Formula	Space group	System	Theory	Remark	Result
wurtzite AlN	P6₃mc, hexagonal	Be_Al–Y_Al complex, most stable geometry for each charge state	HSE06 hybrid DFT	not checked against measurements	change in defect formation energy at -1.5% volumetric strain under hydrostatic deformation, charge state 0 134 meV; change in defect formation energy at +1.5% volumetric strain under hydrostatic deformation, charge state 0 -135 meV; change in defect formation energy at -2% biaxial strain in the (001) plane for charge state 0 274 meV; change in defect formation energy at +2% biaxial strain in the (001) plane for charge state 0 -344 meV; E_form(ε = -1%) − E_form(ε = 0), uniaxial σ ∥ [100], q = 0, lowest-energy orientation 20 meV; E_form(ε = +1%) − E_form(ε = 0), uniaxial σ ∥ [100], q = 0, lowest-energy orientation -91 meV
m-HfO₂	-	C_O–In_Hf complex, most stable geometry for each charge state	HSE06 hybrid DFT	the pair may not be bound; not checked against measurements	formation energy change ΔE_form at the VBM for defect charge -3 and a -1.5% hydrostatic change in cell volume 317 meV; formation energy change ΔE_form at the VBM for defect charge -3 and a +1.5% hydrostatic change in cell volume -263 meV; ΔE_form (-2% biaxial strain, (001) plane, q = -3, EF at VBM) 605 meV; ΔE_form (+2% biaxial strain, (001) plane, q = -3, EF at VBM) -525 meV; ΔE^f (q = -3, EF = Ev, σ ∥ [100], ε = -1%) 213 meV; ΔE^f (q = -3, EF = Ev, σ ∥ [100], ε = +1%) -208 meV